First-principles data

When a (111)-oriented L12 VCo₃ surface (8.0-Å-thick slab) is calculated with PBEsol+DMFT, the maximum long-time d-shell magnetic moment in the paramagnetic phase is 0.413 Bohr magnetons, the instantaneous d-shell moment (maximum over sites) is 1.929 Bohr magnetons and the effective mass enhancement is 1.590.

When O-site S (site 3 of 4) in Ge₃PO₄F₃ (P1) (x_S = 25%) is calculated with GGA-PBEsol, the cell parameter a is 4.638 Å, the b lattice parameter is 7.494 Å, the c is 7.011 Å, the avg. dopant–NN distance is 2.032 Å and the relative change in volume per atom is 4.766 %.

When a 2D sheet of NbWTe₄ is calculated with DFT-LDA, the electronic density of states near the Fermi level (within about 0.4 eV) is 0.664 states/eV per atom.

We ran GGA-PBEsol on a (111)-oriented Ti₆Ga₂O surface (Fm-3m) (4.6-Å-thick slab) and found that its surface energy γ is 2.31 J/m².

We ran BEEF-vdW on a (11-20)-oriented Mo₂Ru₄CuAl surface (R-3m) (10.6-Å-thick slab) and found that its electron work function is 4.95 eV.

When the (010) surface of CdZn2Se3 (Cc) (6.1 Å film) is calculated with Stillinger-Weber (force field), the surface energy γ is 0.87 J/m².

We ran DFT-LDA on Bi substituting for Sb in La3Mn2Sb3O14 (R-3m) (1 in 6) (remark: doubtful) and found that its calculated largest gap near EF is 0.288 eV.

When a (100)-oriented LuB₂C surface (Pbam) (13.3-Å-thick slab) is calculated with HISS, the electronic density of states near the Fermi level (within about 0.2 eV) is 0.137 states/eV per atom.